Computed values

Crystal  Space group  Case  Theory  Remark  Result
PtGeS2Se  C2/m  phosphorus substituting for sulfur (2-fold site), doped with 12.5% phosphorus  GGA-PBEsol  -  M_tot per cell 0.912 μ_B; maximum local spin moment 0.687 μ_B
ZrTiGe4O12  C2  neutral Ge vacancy (site 1 of 2), 36-atom cell  vdW-DF  -  M_tot per cell 2 μ_B; maximum local spin moment 0.732 μ_B
Rb2GeAs2  Ibam  neutral arsenic-site vacancy, 30-atom host supercell  GGA-PBEsol  -  M_tot per cell 1 μ_B; maximum local spin moment 0.120 μ_B
perovskite potassium vanadium trifluoride  Pm-3m  barium substituting for potassium, 1 in every 8 substituted  vdW-DF-C09  not the ground state  M_tot per cell 25 μ_B; maximum local spin moment 2.763 μ_B
AgInSeO5  C2/c  neutral selenium-site vacancy, 32-atom host supercell  r²SCAN  doubtful: two programs disagree under PBEsol  M_tot per cell 1.999 μ_B
In5Ga2As3Sb4  Cm  neutral antimony antisite on the indium site (site 5 of 5), 42-atom host supercell  GGA-PBEsol  doubtful: the moment doesn't fit the electron count, so bands are partly filled on this k-mesh  M_tot per cell 0.617 μ_B; maximum local spin moment 0.098 μ_B
CoC4N2H4Cl2  -  neutral carbon-site vacancy in a sheet, 26-atom host supercell  r2SCAN+rVV10  -  M_tot per cell 6 μ_B; maximum local spin moment 2.612 μ_B
chalcopyrite AgGaSe2  I-42d  Au substituting for Ga, 1 in 8  PBEsol+D3(BJ)  doubtful  M_tot per cell 0.229 μ_B; maximum local spin moment 0.025 μ_B
InAl3P2As2  R3m  silicon substituting for phosphorus (next to 1 Al and 3 In), 1 in every 8 substituted  LDA  doubtful: the moment doesn't fit the electron count, so bands are partly filled on this k-mesh  M_tot per cell 0.556 μ_B; maximum local spin moment 0.076 μ_B
Ca5MnP4  Cm  neutral calcium-site vacancy (site 5 of 5), 30-atom host supercell  GGA-PBEsol  not the ground state  M_tot per cell 13 μ_B; maximum local spin moment 3.705 μ_B
wurtzite-stannite Cu2HgSiS4  -  tellurium substituting for mercury, 1 in every 4 substituted  MS-B86bl  -  M_tot per cell 2 μ_B; maximum local spin moment 0.484 μ_B
Mg2Zn2S3Te  P3m1  neutral fluorine at an interstitial site, 32-atom host supercell  GGA-PBEsol  doubtful: the moment doesn't fit the electron count, so bands are partly filled on this k-mesh  M_tot per cell 0.556 μ_B; maximum local spin moment 0.079 μ_B